Calculated properties

formula; space group; system; functional; remark; result
ZrSiO4; I41/amd; interstitial H next to interstitial H, charge +1, spin 1/2, about C1 symmetry, nucleus: H with 1 O at 0.99 Å, part of the defect, 2.6 Å from the atom with the most spin; HSE06 hybrid DFT; this charge is never the stable one; "¹H isotropic hyperfine coupling constant 12.7 MHz; T(¹H) (A∥ = A_iso + 2T) 4.12 MHz; ∫(ρ↑ − ρ↓) dV over the atom's Voronoi cell 0.016 electrons; net s-electron spin within the atom's projector augmented-wave sphere 0.003 electrons"
m-hafnium dioxide; -; W–H defect pair (W_Hf–Hᵢ), charge +1, spin 1, about C1 symmetry, nucleus: H with 1 O at 0.98 Å and 1 Hf at 2.35 Å, part of the defect, 2.57 Å from the atom with the most spin; DD-PBE0 on HSE06 geometries; -; "¹H isotropic hyperfine coupling constant 9.18 MHz; T(¹H) (A∥ = A_iso + 2T) 3.99 MHz; ∫(ρ↑ − ρ↓) dV over the atom's Voronoi cell 0.017 electrons"